Computed values

[DFT-PBEsol] Al2IrV3 (P6/mmm): formation energy = -0.31 eV/atom